First-principles data

## isolated neutral Te–Pb diatomic system, lowest-energy electronic solution found, classical scattering integral over the repulsive part of the pair potential, energy as E_CM
scalar-relativistic ωB97M-V results
remark: not checked against measurements
momentum-transfer cross section (at 100 eV): 6.08 Å²
momentum-transfer cross section (at 300 eV): 4.02 Å²
momentum-transfer cross section (at 1000 eV): 2.35 Å²
momentum-transfer cross section (at 3000 eV): 1.31 Å²

## low-density a-InGaZnO4 model with ρ = 4.75 g·cm⁻³, In atom (neighbours O at 2.05, 2.15, 2.15, 2.17 and 2.18 Å; nearest metal Ga at 3.07 Å; 3.03 Å from the defect) at an O vacancy holding one H (charge 0; as H on metal; the missing O was bonded to 2 In, 1 Ga and 1 Zn; nearest metals Zn at 2.0 Å, Ga at 2.2 Å, In at 2.6 Å, In at 2.9 Å and Ga at 3.2 Å)
LAK on r2SCAN geometries results
remark: a learned potential made the glass; this form is never the stable one in HSE06
net s spin on the atom (in its PAW sphere): 0.002 electrons
net p spin on the atom (in its PAW sphere): -0.001 electrons
net d spin on the atom (in its PAW sphere): 0.000 electrons

## (101) face of alpha-cristobalite SiO2 carrying 4.9 hydroxyls per square nanometre as single silanols, C atom (in C4H10Al; bonded to 2 H, C and Al; C-C 1.54 Å, C-Al 1.96 Å) of the adsorbed product of the step O-H* + AlEt3 → O-AlEt2* + C2H6, adsorbed at a surface density of 0.61 × 10¹⁴ per cm²
PBEsol ΔSCF on r2SCAN+rVV10 geometries results
remark: its lab check passed, but had no case like this; the product may have lower forms
core-level C 1s binding energy (from the vacuum level of the adsorbate-free surface, calibrated to one measured line): 288.72 eV

## gaseous TeBr(NH2)⁻, doublet, anion of: amidobromotellurium
ωB97X-D3(BJ) results
zero-point energy: 0.716 eV
lowest harmonic wavenumber: 106 cm-1
highest harmonic wavenumber: 3603 cm-1